{"formula": "Mo (molybdenum)", "sg": "Im-3m, #229", "case": "surface step with line direction [1-11] on the (110) plane, 1 ML high, unreconstructed", "xc": "RPBE on rescaled PBEsol geometries", "remark": "not checked against measurements; not resolved from the numerical error", "step-step interaction coefficient A (energy per unit length A/w², terrace width w) [meV Å]": -123}